DFT results

thermal ALD of CoAl on Al/Co-terminated CoAl(110) from Co(Me-amd)2, then Al(N(CH3)2)3, then H2 (doses: 10 Pa for 2 s then 100 Pa for 10 s then 100 Pa for 10 s, with 5 s purges, Me-amd: N,N'-dimethylacetamidinate) was studied in a mean-field microkinetic model on optB88-vdW//rev-vdW-DF2 (worse than guessing on published processes) (remark: this model missed its lab check; the model has no sink for the precursor's carbon, so any that stays limits growth; self-limited growth, off the film's composition, with solid AlN favoured; not yet steady), where its net areal density of Al atoms added per cycle at 100 °C equals 0.00 atoms/nm² and its net areal density of Co atoms added per cycle at 100 °C equals 0.17 atoms/nm².
thermal ALD of CuAl2 on Al-terminated θ-CuAl2(001) from [Cu(iPr-amd)]2, then Al(CH3CH(CH2)CH3)3 (doses: 10 Pa for 2 s then 100 Pa for 10 s, with 5 s purges, iPr-amd: N,N'-diisopropylacetamidinate) was studied in a mean-field microkinetic model on optB88-vdW//rev-vdW-DF2 (worse than guessing on published processes) (remark: this model missed its lab check; the precursor already loosens a ligand as it lands; the model has no sink for the precursor's carbon, so any that stays limits growth; saturation is unsure, as dense layers rebuild the surface; no growth of CuAl2, with solid AlN favoured; that may be false, as this functional puts deposition too far uphill; the co-reactant alone keeps depositing its own metal; deposition starts late, within 200 more cycles), where its net areal density of Al atoms added per cycle at 200 °C equals 0.00 atoms/nm² and its net areal density of Cu atoms added per cycle at 200 °C equals 0.00 atoms/nm².
thermal ALD of RhAl on Al/Rh-terminated RhAl(110) from Rh(acac)3, then Al(C2H5)3 (doses: 10 Pa for 2 s then 100 Pa for 10 s, with 5 s purges, acac: acetylacetonate) was studied in a mean-field microkinetic model on optB88-vdW//rev-vdW-DF2 (worse than guessing on published processes) (remark: this model missed its lab check; the model has no sink for the precursor's carbon, so any that stays limits growth; no growth of RhAl, with solid Al2O3 favoured; that may be false, as this functional puts deposition too far uphill; not yet steady), where its net areal density of Al atoms added per cycle at 400 °C equals 0.032 atoms/nm² and its net areal density of Rh atoms added per cycle at 400 °C equals 0.00 atoms/nm².
Within a mean-field microkinetic model on RPBE//rev-vdW-DF2 (worse than guessing on published processes), thermal ALD of RuAl on Al-terminated RuAl(100) from Ru(Me-amd)2(CO)2, then Al(CH3)3 (doses: 10 Pa for 2 s then 100 Pa for 10 s, with 5 s purges, Me-amd: N,N'-dimethylacetamidinate) (remark: this model missed its lab check; depends on steps whose barriers are unknown; growth from the precursor alone may be false; the precursor already loosens a ligand as it lands; the model has no sink for the precursor's carbon, so any that stays limits growth; no growth of RuAl, with solid C favoured; that may be false, as this functional puts deposition too far uphill; not yet steady) is found to have a net areal density of Al atoms added per cycle at 200 °C of 0.00 atoms/nm² and a net areal density of Ru atoms added per cycle at 200 °C of 0.00 atoms/nm².
thermal ALD of Al3Ti on Al-terminated Al3Ti(110) from TiCpCl3, then AlH3(N(CH3)3) (doses: 10 Pa for 2 s then 100 Pa for 10 s, with 5 s purges) was studied in a mean-field microkinetic model on RPBE//rev-vdW-DF2 (worse than guessing on published processes) (remark: this model missed its lab check; the model has no sink for the precursor's carbon, so any that stays limits growth; the cycles deposit an excess of the co-reactant's metal; the co-reactant alone keeps depositing its own metal), where its net areal density of Al atoms added per cycle at 400 °C equals 720000 atoms/nm² and its net areal density of Ti atoms added per cycle at 400 °C equals 0.00 atoms/nm².